formula & space group & case & theory & remark & result \\
\hline
tetragonal perovskite strontium hafnate & - & Mg replacing Hf, 1 out of 8 & TM & - & net spin magnetic moment per cell 2 Bohr magnetons; maximum local spin moment 0.193 Bohr magnetons \\
Rb2K2CdP2 & R-3m, no. 166 & Sr replacing Rb, 1 out of 8 & DFT-HSE06 & doubtful & net spin magnetic moment per cell 1 Bohr magnetons \\
molybdenum oxytrichloride (MoOCl3) & C2, no. 5 & neutral vacancy on the O sublattice, 30-atom simulation cell & r2SCAN+rVV10 & - & net spin magnetic moment per cell 8 Bohr magnetons; maximum local spin moment 1.231 Bohr magnetons \\
graţianite (MnBi2S4) & - & neutral S-on-Mn antisite (site 1 of 2), 28-atom simulation cell & DFT-PBEsol & not the ground state & net spin magnetic moment per cell 13 Bohr magnetons; maximum local spin moment 3.912 Bohr magnetons \\
CaB2S4 & Cccm & Sc substituting for Ca, 1 in 6 & DFT-r2SCAN & - & net spin magnetic moment per cell 0.999 Bohr magnetons; maximum local spin moment 0.642 Bohr magnetons \\
InGaAlN3 & Cc, no. 9 & Si replacing N (next to 1 Al, 2 Ga and 1 In), x_Si = 16.7% & DFT (LDA) & doubtful & net spin magnetic moment per cell 0.358 Bohr magnetons; maximum local spin moment 0.184 Bohr magnetons \\
SnPtO4 & I41md, no. 109 & Fe replacing Pt, x_Fe = 25% & TASK & doubtful: the moment doesn't fit the electron count, so bands are partly filled on this k-mesh & net spin magnetic moment per cell 4.686 Bohr magnetons; maximum local spin moment 4.134 Bohr magnetons \\
MgCd6ZnSe8 & I-4m2, no. 119 & As replacing Se (next to 3 Cd and 1 Mg), 1 out of 16 & DFT-PBEsol & doubtful & net spin magnetic moment per cell 0.985 Bohr magnetons; maximum local spin moment 0.297 Bohr magnetons \\
cotunnite-type manganese(II) fluoride & - & neutral interstitial Li atom, 24-atom simulation cell & BLYP & not the ground state & net spin magnetic moment per cell 39 Bohr magnetons; maximum local spin moment 4.624 Bohr magnetons \\
Mg3Cd3S5Se & Pm & neutral Cd vacancy (next to 3 S and 1 Se), 24-atom cell & TASK & doubtful: the moment doesn't fit the electron count, so bands are partly filled on this k-mesh & net spin magnetic moment per cell 1.789 Bohr magnetons; maximum local spin moment 0.381 Bohr magnetons \\
orthorhombic CaGe2O5 & - & In replacing Ge (6-fold site), 1 out of 8 & DFT-r2SCAN & - & net spin magnetic moment per cell 1 Bohr magnetons; maximum local spin moment 0.216 Bohr magnetons \\
BaLaMnNbO6 & P1, no. 1 & neutral vacancy on the O sublattice (site 1 of 6), 30-atom simulation cell & v2-sregTM & not the ground state; doubtful & net spin magnetic moment per cell 13 Bohr magnetons; maximum local spin moment 4.361 Bohr magnetons \\